Computed values

## ScInN2 [R-3m], on the lattice of YScN2
GGA-PBEsol results
lowest zone-center optical phonon frequency (negative if imaginary): 98.55 cm-1

## MgPb2SnTe3S [Pm]
PET-MAD-S 1.6 (machine-learned potential) results
lowest zone-center optical phonon frequency (negative if imaginary): 33.19 cm-1

## CaLaN [P4/nmm, #129]
SG4 results
lowest zone-center optical phonon frequency (negative if imaginary): 49.47 cm-1

## InPd₂Zn [P4/mmm, #123]
GGA-PBEsol results
lowest zone-center optical phonon frequency (negative if imaginary): 99.08 cm-1

## CuEu [P6₃/mmc, #194]
r²SCAN results
lowest zone-center optical phonon frequency (negative if imaginary): 21.50 cm-1

## In₂Nb₅Sn [I4/mmm, #139]
SevenNet-l3i5 (machine-learned potential) results
lowest zone-center optical phonon frequency (negative if imaginary): 78.72 cm-1

## Y2MnCu4As3 [P-4m2]
SevenNet-l3i5 (machine-learned potential) results
lowest zone-center optical phonon frequency (negative if imaginary): 43.80 cm-1

## Au2CdSiTe4 [I-42m]
GGA-PBEsol results
lowest zone-center optical phonon frequency (negative if imaginary): 18.37 cm-1